Calculated properties

Pd3AuSb8 (space group R-3), (0001) surface, 11.3 Å film
functional: DFT-r2SCAN
work function Φ: 4.4 eV